First-principles data

CrGaV<sub>2</sub> [#40] by r²SCAN -> net magnetic moment μ 0.13 μB per atom
Ru<sub>5</sub>Sc<sub>4</sub>W [#123] by r²SCAN -> Sc 3d contribution to N(E<sub>F</sub>) in states per eV per Sc atom 0.28, W 5d contribution to N(E<sub>F</sub>) in states per eV per W atom 0.76, Ru 4d contribution to N(E<sub>F</sub>) in states per eV per Ru atom 0.40
Ag<sub>2</sub>Au<sub>6</sub>Sb [#65] by r²SCAN -> absorption cross section per particle volume (C<sub>abs</sub>/V) for a small sphere immersed in water, 400 to 700 nm 23 μm²/μm³, absorption cross section per particle volume (C<sub>abs</sub>/V) for a small sphere immersed in water, 700 to 1350 nm 2.1 μm²/μm³
Ag<sub>5</sub>Y<sub>4</sub>Zr [#123] by r²SCAN -> mean Y Bader volume 17.1 Å3, mean Zr Bader volume 17.9 Å3, mean Ag Bader volume 28.9 Å3
Mn<sub>7</sub>O<sub>12</sub>Sr [#204] by r2SCAN+U -> intensity reflection coefficient at 450 nm 13 %, intensity reflection coefficient at 550 nm 15 %, intensity reflection coefficient at 633 nm 18 %, intensity reflection coefficient at 650 nm 18 %
ordered FeCoNiGa<sub>0.5</sub>Al<sub>0.5</sub> [#115] by r²SCAN -> nearest-neighbour Co–Ga distance 2.48 Å, nearest-neighbour Fe–Co distance 2.48 Å, nearest-neighbour Fe–Ni distance 2.48 Å, nearest-neighbour Ni–Al distance 2.48 Å
K5AsS4Br2 [Amm2] by r2SCAN+rVV10 -> mean atomic volume 32.1 Å3/atom
Cu<sub>2</sub>Sb<sub>2</sub>Sr [#129] by r²SCAN -> Sr 4d contribution to N(E<sub>F</sub>) in states per eV per Sr atom 0.17, Cu 3d contribution to N(E<sub>F</sub>) in states per eV per Cu atom 0.13, Sb 5s contribution to N(E<sub>F</sub>) in states per eV per Sb atom 0.032, Sb 5p contribution to N(E<sub>F</sub>) in states per eV per Sb atom 0.42
MoNb<sub>3</sub>Ta [#2] by r²SCAN -> Bader partial charge averaged over Ta sites 0.01 e, Bader partial charge averaged over Nb sites 0.22 e, Bader partial charge averaged over Mo sites -0.66 e
Rb<sub>4</sub>S<sub>12</sub>SnU<sub>3</sub> [#229] by HSE -> calculated band gap 1.05 eV
CGeTaTi [#186] by r²SCAN -> intensity reflection coefficient at 450 nm 45 %, intensity reflection coefficient at 550 nm 46 %, intensity reflection coefficient at 633 nm 49 %, intensity reflection coefficient at 650 nm 50 %
Al<sub>13</sub>Au<sub>9</sub>Sr<sub>4</sub> [#187] by r²SCAN -> number of 5d electrons per gold atom in filled states 9.6, DOS-weighted average of E − E<sub>F</sub> over occupied Au 5d states -5.67 eV, number of 3p electrons per aluminum atom in filled states 2.4, DOS-weighted average of E − E<sub>F</sub> over occupied Al 3p states -3.45 eV
BaMg2Bi2 [Fddd] by r²SCAN -> r²SCAN bandgap excluding SOC 0.64 eV
CaIn<sub>3</sub> [#194] by r²SCAN -> second-order elastic constant C<sub>11</sub> 44.3 GPa, second-order elastic constant C<sub>12</sub> 44.5 GPa, second-order elastic constant C<sub>13</sub> 30.6 GPa, second-order elastic constant C<sub>33</sub> 80.6 GPa, second-order elastic constant C<sub>44</sub> 20.8 GPa
AlPd<sub>5</sub>Ta [#123] by r²SCAN -> mean atomic volume 15.5 Å3/atom
Cs<sub>2</sub>O<sub>2</sub>Pb [#2] by r2SCAN+rVV10 -> incompressibility 22 GPa
La<sub>2</sub>Ni<sub>2</sub>Sn [#127] by r²SCAN -> Fermi-level density of states g(E<sub>F</sub>) in the presence of SOC 0.62 per eV per atom
ordered LaGa<sub>0.5</sub>Al<sub>0.5</sub> [#11] by r²SCAN -> DOS(E<sub>F</sub>) 0.68 per eV per atom
ordered Ba<sub>0.75</sub>Sr<sub>0.25</sub>C<sub>2</sub>O<sub>4</sub> [#1] by r²SCAN -> m<sub>e</sub>* (14° from [1−1−1]) 2.5 m_e, electron effective mass m* along a direction tilted 19° from the reciprocal axis b* 4.5 m_e, m<sub>e</sub>* (2° from [101]) 23 m_e
C<sub>10</sub>H<sub>18</sub>O<sub>4</sub>Sn<sub>2</sub> [#2] by r2SCAN+rVV10 -> enthalpy of formation -0.28 eV per atom
Cr<sub>2</sub>NpRb<sub>2</sub>S<sub>6</sub> [#12] by r²SCAN -> electric field gradient V<sub>zz</sub> at Rb -8.22 ×10²¹ V/m², electric field gradient asymmetry η at the rubidium nucleus 0.12, absolute value of the nuclear quadrupole coupling constant of rubidium 26.5 MHz, highest nuclear quadrupole resonance frequency of rubidium 13.3 MHz, electric field gradient V<sub>zz</sub> at Cr -0.60 ×10²¹ V/m², electric field gradient asymmetry η at the chromium nucleus 0.13
Ge<sub>2</sub>InYb<sub>2</sub> [#127] by r²SCAN -> nearest-neighbour Ge–Ge distance 2.50 Å, nearest-neighbour In–Ge distance 2.89 Å, nearest-neighbour Yb–Ge distance 2.99 Å
langasite-type Ge<sub>2</sub>La<sub>3</sub>O<sub>14</sub>SbZn<sub>3</sub> by r²SCAN -> energy above the convex hull 3 meV/atom, cohesive energy E<sub>c</sub> 5.32 eV per atom, volumetric mass density 5.83 g/cm³, spin-orbit-corrected formation energy per atom -2.440 eV per atom
BaLaSb<sub>2</sub>Se<sub>6</sub> [#14] by r2SCAN+rVV10 -> electron effective mass for density of states calculations 1.6 m_e, effective DOS N<sub>c</sub> (T = 300 K) 4.9e+19 cm⁻³, energy difference between the first and second conduction bands 0.00 eV, m<sub>h</sub>* 0.95 m_e, m<sub>dh</sub>* 2.0 m_e, valence-band effective DOS at 300 K 7.1e+19 cm⁻³